Simulation summary

Q: What does transition-state theory on r2SCAN+rVV10 give for the reaction Si-CH3 + HBr → Si-Br + CH4 of one molecule with one Si-CH3 bond in low-k organosilicate glass (SiCOH) with a 2:3 CH3:Si ratio (Si27C18O45H54 supercell) (attack at the Si of one SiO3C1 unit, 1.84 Å bond taken as typical, leaving C attached to 3 H and 1 Si at 110°, 112° and 112° to this bond) (remark: not checked against measurements; the glass is a bond-switching model; no tunnelling or back reaction)?
A: The base-10 logarithm of the ZPE-inclusive rate prefactor in s⁻¹ at 25 °C is 11.9, the base-10 logarithm of the unimolecular rate constant in s⁻¹ for reaction of the pre-reactive complex at 400 °C is -1.3, the common logarithm of the rate per bond in s⁻¹ at sorption equilibrium with 1 bar of gas at 400 °C is -5.6, the base-10 logarithm of the ZPE-inclusive rate prefactor in s⁻¹ at 400 °C is 12.0, the base-10 logarithm of the unimolecular rate constant in s⁻¹ for reaction of the pre-reactive complex at 900 °C is 4.4 and the common logarithm of the rate per bond in s⁻¹ at sorption equilibrium with 1 bar of gas at 900 °C is -0.8.

Task: estimate the transition-state theory on r2SCAN+rVV10 result for the reaction B-O + HF → B-F + H-O of one molecule with one B-O bond in B- and P-doped silica glass with B:P:Si = 3:2:14 (simulated as Si28B6P4O75) (one typical site, d(B–O) = 1.35 Å, ∠B–O–Si = 142°, attacked B coordination 3 O, leaving O coordination 1 B + 1 Si) (remark: not checked against measurements; the glass is a bond-switching model; the highest of 2 saddles; no tunnelling or back reaction).
Answer: base-10 logarithm of the ZPE-inclusive rate prefactor in s⁻¹ at 900 °C 12.1

Q: What does transition-state theory on r2SCAN+rVV10 give for the reaction Si-CH3 + HF → Si-F + CH4 of one molecule with one Si-CH3 bond in hydrogenated amorphous silicon carbonitride (SiCN:H) with 39% H (modelled as Si36N22C28H54) (at one 1.86 Å bond picked as typical, with the attacked Si bonded to 3 N and 1 C, and the leaving C to 3 H and 1 Si at angles of 109°, 112° and 113° to the bond) (remark: not checked against measurements; the glass is a bond-switching model; no tunnelling or back reaction)?
A: The base-10 logarithm of the ZPE-inclusive rate prefactor in s⁻¹ at 900 °C is 13.2.